First-principles data

GaScBi$_{2}$O$_{6}$ (P2$_{1}$/c)
functional: DFT (r2SCAN)
electron effective mass at 8° from the c axis: 0.48 m_0
electron mass in a direction 8° away from the perpendicular to the b–c plane: 0.93 m_0
m$_{e}$* along b: 1.2 m_0